First-principles data

Within r2SCAN, hexagonal Hf<sub>3</sub>PtAu<sub>2</sub>Zn<sub>3</sub> intermetallic (P-62m) is found to have an abs. cross section per particle volume (small sphere in water, 400–700 nm) of 16 μm²/μm³ and an abs. cross section per particle volume (small sphere in water, 700–1350 nm) of 5.7 μm²/μm³.
cubic CaAgZnIn intermetallic (F-43m) was studied in r2SCAN, where its abs. cross section per particle volume (small sphere in water, 400–700 nm) equals 18 μm²/μm³ and its abs. cross section per particle volume (small sphere in water, 700–1350 nm) equals 3.4 μm²/μm³.
Within r2SCAN, orthorhombic zirconium nickel arsenide ZrNiAs (Pnma) is found to have an abs. cross section per particle volume (small sphere in water, 400–700 nm) of 13 μm²/μm³ and an abs. cross section per particle volume (small sphere in water, 700–1350 nm) of 5.0 μm²/μm³.
Within r2SCAN, monoclinic Mg<sub>8</sub>Pd<sub>2</sub>Pt intermetallic (C2/m) is found to have an abs. cross section per particle volume (small sphere in water, 400–700 nm) of 24 μm²/μm³ and an abs. cross section per particle volume (small sphere in water, 700–1350 nm) of 2.5 μm²/μm³.